perturbation theory (r2SCAN) gives Na2In2Bi2Sb5As (space group Pmn21) a high-frequency dielectric constant used as input to AMSET of 13.6.

r2SCAN meta-GGA gives a (11̄0)-oriented surface of PbBi₆O₁₂ (space group P1, triclinic) a surface energy of 0.35 J/m².

Meep, on r2SCAN with the gap of HSE06 gives thallous nitrate-III a wire-grid PER at 193 nm of 26.5 dB and an optical transmission through the wire-grid polarizer (WGP) at 193 nm of 32 %.

r2SCAN meta-GGA predicts that KInBr₂ (space group Cmcm, orthorhombic) has a calculated E_P at the smallest direct gap of 2.64 eV.

HSEsol gives BeAl₃As₃S (space group Pmn2₁, orthorhombic) a total (electronic + ionic) dielectric constant of 9.8.

r2SCAN+rVV10 predicts that a (013)-oriented surface of TlInGaI₃ (space group P2₁/m, monoclinic) has a valence band maximum below the vacuum level of 5.32 eV.

HSE06, on the structure from r2SCAN, of the electrons alone, at long wavelengths predicts that AlSnF₅ (space group C2/m, monoclinic) has a birefringence at the HSE06 level of 0.039 and a refractive index from the HSE06 hybrid functional of 1.566.

r2SCAN+rVV10 predicts that Te₂Se (space group C2, monoclinic) has a mean atomic volume of 31.4 Å^3/atom.